Computed values

r2SCAN+rVV10 predicts that I41/a CaMoO4(101) on Pnma SrIn2O4(001) has an ideal work of separation (W_sep) of 0.97 J m-2, a shortest interatomic distance across the interface of 2.13 Å and an interface dipole of -0.84 eV.
r2SCAN+rVV10 gives the aluminium diboride-type MgB2(10−11)/Cu(111) interface a separation work of 2.97 J m-2, a work of adhesion W_ad (at most 2γ_metal) of 2.97 J m-2, a θ_c of 53 degrees and an equilibrium interface separation d_eq of 1.70 Å.
r2SCAN+rVV10 gives the β-YF3-type YF3(111)/Na(110) interface (remark: this method failed a lab check: a work of adhesion's change between two substrates) a separation work of 0.43 J m-2, a work of adhesion W_ad (at most 2γ_metal) of 0.43 J m-2 and a θ_c of 50 degrees.
r2SCAN+rVV10 predicts that Ni2Si(101)/GeS(100) (remark: this method failed a lab check: work of separation) has an ideal work of separation (W_sep) of 1.50 J m-2.
r2SCAN+rVV10 gives the Ti-terminated tetragonal perovskite-type PbTiO3(100)/Pt(111) interface (remark: this method failed a lab check: a work of adhesion's change between two substrates) a separation work of 1.26 J m-2, a work of adhesion W_ad (at most 2γ_metal) of 1.26 J m-2 and a θ_c of 114 degrees.
r2SCAN+rVV10 predicts that the Si-terminated caesium chloride-type RuSi(111)/Ba(110) interface has a separation work of 2.19 J m-2, a work of adhesion W_ad (at most 2γ_metal) of 0.80 J m-2, a θ_c of 0 degrees and an equilibrium interface separation d_eq of 2.11 Å.
r2SCAN+rVV10 predicts that ZnO(11-20)/Lu2WO6(100) has an ideal work of separation (W_sep) of 1.47 J m-2, a shortest interatomic distance across the interface of 2.03 Å and an interface dipole of 1.16 eV.
r2SCAN+rVV10 gives Pm-3m BaSnO3(110) on R-3m BaTiF6(01-12) an ideal work of separation (W_sep) of 1.59 J m-2, a shortest interatomic distance across the interface of 1.74 Å and an interface dipole of 0.78 eV.